* Re at the Σ5 (210)[001] symmetric tilt grain boundary in bcc W, most stable site, one solute atom per 0.90 nm²: r2SCAN meta-GGA minimum Re-W distance from the solute 2.50 angstrom, Re solute charge from Bader analysis -0.73 e, Voronoi atomic volume of segregated Re 15.8 Å^3